{"formula": "LaPt2Al3", "sg": "P6/mmm, hexagonal", "xc": "r²SCAN", "density [g cm⁻³]": 9.09, "formation energy with respect to competing phases [meV/atom]": 76, "cohesive energy [eV/atom]": 5.39, "density of states at the Fermi energy [per eV per atom]": 0.49}
{"formula": "Na3U4O12", "sg": "Im-3, cubic", "xc": "r²SCAN", "density [g cm⁻³]": 7.15, "formation energy with respect to competing phases [meV/atom]": 15, "cohesive energy [eV/atom]": 6.28, "density of states at the Fermi energy [per eV per atom]": 0.89}
{"formula": "CaPbSe2", "sg": "R-3m, rhombohedral", "xc": "r2SCAN+rVV10", "density [g cm⁻³]": 6.10, "formation energy with respect to competing phases [meV/atom]": 25, "cohesive energy [eV/atom]": 4.16}
{"formula": "Ca2PaP3", "sg": "C2/m, monoclinic", "xc": "r²SCAN", "density [g cm⁻³]": 4.62, "formation energy with respect to competing phases [meV/atom]": -141, "cohesive energy [eV/atom]": 4.93}
{"formula": "BiTeSe", "sg": "C2/m, monoclinic", "xc": "r2SCAN+D4", "density [g cm⁻³]": 6.92, "formation energy with respect to competing phases [meV/atom]": 48}
{"formula": "Zn3TeS2", "sg": "Cc, monoclinic", "xc": "r²SCAN", "density [g cm⁻³]": 4.81, "formation energy with respect to competing phases [meV/atom]": 42, "cohesive energy [eV/atom]": 2.89}
{"formula": "Zr3PtC", "sg": "Cmcm", "xc": "HSE06", "density [g cm⁻³]": 9.10, "formation energy with respect to competing phases [meV/atom]": -6}
{"formula": "CaGa2Sb2O7", "sg": "R32, rhombohedral", "xc": "r²SCAN", "density [g cm⁻³]": 4.67, "formation energy with respect to competing phases [meV/atom]": 56, "cohesive energy [eV/atom]": 4.72}
{"formula": "NbFeSb", "sg": "F-43m", "xc": "r²SCAN", "density [g cm⁻³]": 8.64, "formation energy with respect to competing phases [meV/atom]": -17, "cohesive energy [eV/atom]": 4.79}
{"formula": "Pb2Cu(BO3)2", "sg": "P21/c, monoclinic", "xc": "r²SCAN", "density [g cm⁻³]": 7.09, "formation energy with respect to competing phases [meV/atom]": 5, "cohesive energy [eV/atom]": 5.36, "lab value": "density 7.172 g/cm³ (X-ray density)"}
{"formula": "Fe6Ge2B", "sg": "P-62m, hexagonal", "xc": "r²SCAN", "density [g cm⁻³]": 7.97, "formation energy with respect to competing phases [meV/atom]": 22, "cohesive energy [eV/atom]": 4.76, "density of states at the Fermi energy [per eV per atom]": 0.51}
{"formula": "Sc3Ga", "sg": "P63/mmc, hexagonal", "xc": "r²SCAN", "density [g cm⁻³]": 4.03, "formation energy with respect to competing phases [meV/atom]": 27, "cohesive energy [eV/atom]": 4.11, "density of states at the Fermi energy [per eV per atom]": 0.72}